Simulation summary

compound & space group & functional & remark & mean high-frequency relative permittivity & direction-averaged n(0) & experiment \\
\hline
Zr3N4 & Fd-3m & GGA-PBE & doubtful & 10.55 & 3.248 & Zr3N4 (phase not stated): refractive index = 3.2 \\